Relaxed structures from a DFT study of RuO2 adsorbed on Al/Ru-terminated RuAl(110)

They can include metastable forms and reference structures, such as a clean host or a free molecule. Learned potentials proposed many of the starting structures, and made any amorphous part.

A slab (Al32O2Ru33), relaxed in rev-vdW-DF2 with the first 32 atoms held:
67
Lattice="10.3674 0 0 -3.4558 9.7744 0 0 0 22.5" pbc="T T F"
Ru 0.864 1.222 6
Al 3.456 1.222 6
Ru 6.048 1.222 6
Al 8.639 1.222 6
Al 0 3.665 6
Ru 2.592 3.665 6
Al 5.184 3.665 6
Ru 7.776 3.665 6
Ru -0.864 6.109 6
Al 1.728 6.109 6
Ru 4.32 6.109 6
Al 6.912 6.109 6
Al -1.728 8.553 6
Ru 0.864 8.553 6
Al 3.456 8.553 6
Ru 6.048 8.553 6
Al 0 0 8.116
Ru 2.592 0 8.116
Al 5.184 0 8.116
Ru 7.776 0 8.116
Ru -0.864 2.444 8.116
Al 1.728 2.444 8.116
Ru 4.32 2.444 8.116
Al 6.912 2.444 8.116
Al -1.728 4.887 8.116
Ru 0.864 4.887 8.116
Al 3.456 4.887 8.116
Ru 6.048 4.887 8.116
Ru -2.592 7.331 8.116
Al 0 7.331 8.116
Ru 2.592 7.331 8.116
Al 5.184 7.331 8.116
Al 3.418 1.099 10.074
Ru 0.856 1.235 10.214
Al 8.638 1.21 10.19
Al 0.026 3.678 10.216
Al 5.269 3.718 10.185
Ru 7.796 3.667 10.23
Ru -0.861 6.129 10.204
Al 1.725 6.054 10.184
Al 6.922 6.114 10.166
Al -1.713 8.554 10.231
Al 3.53 8.587 10.182
Ru 6.074 8.562 10.203
Ru 5.996 1.229 10.289
Ru 2.673 3.644 10.342
Ru 4.313 6.097 10.294
Ru 0.928 8.503 10.273
Ru 4.083 2.393 12.109
Ru 2.428 7.505 12.205
Ru 2.691 0.058 12.29
Ru 7.855 0.052 12.316
Ru 9.504 2.393 12.29
Al 6.993 2.466 12.345
Al -1.691 4.835 12.33
Ru 0.839 4.929 12.321
Ru 7.718 7.26 12.292
Al 5.101 7.456 12.3
Al -3.366 9.719 12.345
Al 1.583 2.471 12.427
Ru 6.081 5.035 12.398
Al -0.128 7.333 12.433
Al 3.322 5.113 12.561
Al 5.275 0.156 12.672
O 6.364 1.219 13.739
O 4.619 5.016 13.846
Ru 5.248 3.1 13.896

A slab (Al32O2Ru33), relaxed in rev-vdW-DF2 with the first 32 atoms held:
67
Lattice="10.3674 0 0 -3.4558 9.7744 0 0 0 22.5" pbc="T T F"
Ru 0.864 1.222 6
Al 3.456 1.222 6
Ru 6.048 1.222 6
Al 8.639 1.222 6
Al 0 3.665 6
Ru 2.592 3.665 6
Al 5.184 3.665 6
Ru 7.776 3.665 6
Ru -0.864 6.109 6
Al 1.728 6.109 6
Ru 4.32 6.109 6
Al 6.912 6.109 6
Al -1.728 8.553 6
Ru 0.864 8.553 6
Al 3.456 8.553 6
Ru 6.048 8.553 6
Al 0 0 8.116
Ru 2.592 0 8.116
Al 5.184 0 8.116
Ru 7.776 0 8.116
Ru -0.864 2.444 8.116
Al 1.728 2.444 8.116
Ru 4.32 2.444 8.116
Al 6.912 2.444 8.116
Al -1.728 4.887 8.116
Ru 0.864 4.887 8.116
Al 3.456 4.887 8.116
Ru 6.048 4.887 8.116
Ru -2.592 7.331 8.116
Al 0 7.331 8.116
Ru 2.592 7.331 8.116
Al 5.184 7.331 8.116
Ru 0.864 1.222 10.205
Al 3.459 1.227 10.21
Ru 6.048 1.222 10.216
Al 8.636 1.217 10.21
Al -0.014 3.659 10.214
Ru 2.585 3.654 10.199
Al 5.179 3.659 10.23
Ru 7.762 3.671 10.208
Ru -0.864 6.109 10.205
Al 1.717 6.112 10.207
Al 6.922 6.107 10.207
Ru 0.877 8.548 10.208
Al -1.714 8.559 10.214
Al 3.46 8.559 10.23
Ru 6.054 8.565 10.199
Ru 4.32 6.109 10.263
Ru 2.587 0.058 12.292
Al 5.127 0.068 12.292
Al 6.968 2.376 12.291
Ru 9.508 2.386 12.292
Al 1.69 2.477 12.348
Al 3.203 4.838 12.274
Ru 0.735 4.945 12.295
Ru -2.464 7.273 12.295
Al 5.436 7.38 12.275
Al -3.418 9.741 12.347
Ru 4.333 2.471 12.399
Ru 6.029 4.805 12.402
Al 8.571 4.799 12.358
Al 0.068 7.42 12.357
Ru 2.61 7.414 12.402
Ru 4.306 9.747 12.399
O 4.633 4.117 13.684
O 4.009 8.1 13.683
Ru 4.319 6.108 13.926

A slab (Al32O2Ru33), relaxed in rev-vdW-DF2 with the first 32 atoms held:
67
Lattice="10.3674 0 0 -3.4558 9.7744 0 0 0 22.5" pbc="T T F"
Ru 0.864 1.222 6
Al 3.456 1.222 6
Ru 6.048 1.222 6
Al 8.639 1.222 6
Al 0 3.665 6
Ru 2.592 3.665 6
Al 5.184 3.665 6
Ru 7.776 3.665 6
Ru -0.864 6.109 6
Al 1.728 6.109 6
Ru 4.32 6.109 6
Al 6.912 6.109 6
Al -1.728 8.553 6
Ru 0.864 8.553 6
Al 3.456 8.553 6
Ru 6.048 8.553 6
Al 0 0 8.116
Ru 2.592 0 8.116
Al 5.184 0 8.116
Ru 7.776 0 8.116
Ru -0.864 2.444 8.116
Al 1.728 2.444 8.116
Ru 4.32 2.444 8.116
Al 6.912 2.444 8.116
Al -1.728 4.887 8.116
Ru 0.864 4.887 8.116
Al 3.456 4.887 8.116
Ru 6.048 4.887 8.116
Ru -2.592 7.331 8.116
Al 0 7.331 8.116
Ru 2.592 7.331 8.116
Al 5.184 7.331 8.116
Al 3.457 1.222 10.147
Al -0.024 3.604 10.132
Al 3.481 8.614 10.13
Al 8.639 1.221 10.229
Al 5.176 3.716 10.18
Ru 7.766 3.663 10.201
Al 1.727 6.109 10.158
Al 6.911 6.109 10.21
Al -1.72 8.501 10.179
Ru 6.058 8.554 10.201
Ru 0.888 1.187 10.268
Ru 6.025 1.255 10.266
Ru 2.562 3.665 10.286
Ru -0.834 6.084 10.269
Ru 4.289 6.133 10.271
Ru 0.894 8.553 10.284
Ru 2.414 0.151 12.212
Ru 4.492 2.296 12.213
Ru 0.736 4.929 12.246
Ru 2.724 7.292 12.244
Ru -0.755 2.486 12.283
Ru 6.076 4.861 12.31
Al 8.594 4.899 12.347
Al 5.234 7.316 12.348
Ru 7.751 7.355 12.31
Ru 4.208 9.727 12.285
Al 7.062 2.446 12.411
Al -0.121 7.471 12.448
Al 6.758 9.768 12.413
Al 3.579 4.749 12.451
Al 1.847 2.579 12.583
Al 1.605 9.646 12.581
O 2.292 4.09 13.67
O 1.165 8.133 13.667
Ru 1.73 6.112 14.041

A slab (Al32O2Ru33), relaxed in rev-vdW-DF2 with the first 32 atoms held:
67
Lattice="10.3674 0 0 -3.4558 9.7744 0 0 0 22.5" pbc="T T F"
Ru 0.864 1.222 6
Al 3.456 1.222 6
Ru 6.048 1.222 6
Al 8.639 1.222 6
Al 0 3.665 6
Ru 2.592 3.665 6
Al 5.184 3.665 6
Ru 7.776 3.665 6
Ru -0.864 6.109 6
Al 1.728 6.109 6
Ru 4.32 6.109 6
Al 6.912 6.109 6
Al -1.728 8.553 6
Ru 0.864 8.553 6
Al 3.456 8.553 6
Ru 6.048 8.553 6
Al 0 0 8.116
Ru 2.592 0 8.116
Al 5.184 0 8.116
Ru 7.776 0 8.116
Ru -0.864 2.444 8.116
Al 1.728 2.444 8.116
Ru 4.32 2.444 8.116
Al 6.912 2.444 8.116
Al -1.728 4.887 8.116
Ru 0.864 4.887 8.116
Al 3.456 4.887 8.116
Ru 6.048 4.887 8.116
Ru -2.592 7.331 8.116
Al 0 7.331 8.116
Ru 2.592 7.331 8.116
Al 5.184 7.331 8.116
Ru 0.873 1.234 10.191
Al 3.47 1.229 10.209
Ru 6.069 1.207 10.228
Al 8.633 1.214 10.227
Al 5.181 3.65 10.209
Al 0.002 3.681 10.209
Ru 2.592 3.665 10.197
Ru 7.775 3.666 10.213
Ru -0.885 6.124 10.228
Al 1.714 6.101 10.208
Ru 4.311 6.097 10.191
Al 6.918 6.117 10.227
Al -1.733 8.544 10.227
Ru 0.864 8.552 10.213
Al 3.461 8.562 10.227
Ru 6.048 8.553 10.253
Ru 2.632 0.011 12.273
Al 5.188 0.009 12.329
Al 0.057 0.079 12.266
Al 1.731 2.449 12.323
Al 6.904 2.436 12.329
Ru -0.867 2.484 12.274
Ru 4.305 2.454 12.313
Ru 6.051 4.846 12.273
Al -1.719 4.893 12.329
Ru 0.88 4.877 12.313
Al 3.453 4.882 12.323
Al 5.126 7.25 12.267
Al -0.006 7.322 12.329
Ru 2.551 7.319 12.273
Ru 7.758 0.012 12.548
Ru -2.575 7.317 12.548
Ru 6.048 8.552 14.198
O 7.516 7.502 14.463
O 4.571 9.591 14.463

A slab (Al32O2Ru33), relaxed in rev-vdW-DF2 with the first 32 atoms held:
67
Lattice="10.3674 0 0 -3.4558 9.7744 0 0 0 22.5" pbc="T T F"
Ru 0.864 1.222 6
Al 3.456 1.222 6
Ru 6.048 1.222 6
Al 8.639 1.222 6
Al 0 3.665 6
Ru 2.592 3.665 6
Al 5.184 3.665 6
Ru 7.776 3.665 6
Ru -0.864 6.109 6
Al 1.728 6.109 6
Ru 4.32 6.109 6
Al 6.912 6.109 6
Al -1.728 8.553 6
Ru 0.864 8.553 6
Al 3.456 8.553 6
Ru 6.048 8.553 6
Al 0 0 8.116
Ru 2.592 0 8.116
Al 5.184 0 8.116
Ru 7.776 0 8.116
Ru -0.864 2.444 8.116
Al 1.728 2.444 8.116
Ru 4.32 2.444 8.116
Al 6.912 2.444 8.116
Al -1.728 4.887 8.116
Ru 0.864 4.887 8.116
Al 3.456 4.887 8.116
Ru 6.048 4.887 8.116
Ru -2.592 7.331 8.116
Al 0 7.331 8.116
Ru 2.592 7.331 8.116
Al 5.184 7.331 8.116
Al 1.625 6.032 10.074
Ru 0.864 1.249 10.203
Al 3.446 1.216 10.19
Ru 6.043 1.242 10.231
Al 8.641 1.233 10.163
Al -0.004 3.68 10.232
Ru 2.606 3.662 10.214
Al 5.186 3.695 10.217
Ru 7.793 3.675 10.204
Al 6.861 6.088 10.184
Al -1.719 8.633 10.183
Al 3.478 8.651 10.187
Ru -0.931 6.152 10.273
Ru 4.272 6.179 10.341
Ru 0.889 8.506 10.287
Ru 6.04 8.543 10.294
Ru 2.62 7.089 12.11
Ru -2.375 7.233 12.205
Ru 2.618 0.092 12.318
Al 5.181 0.085 12.342
Ru 4.269 2.426 12.291
Ru 9.451 2.362 12.292
Al 1.643 2.508 12.346
Al 6.843 2.467 12.33
Ru 6.095 4.883 12.322
Ru 0.886 4.998 12.291
Al -3.305 9.735 12.301
Ru 7.912 0.091 12.399
Al -1.682 4.766 12.432
Al 3.531 4.761 12.427
Al 5.439 7.285 12.561
Al 0.114 7.467 12.671
O 0.755 8.85 13.734
O 4.917 8.477 13.845
Ru 2.903 8.429 13.893
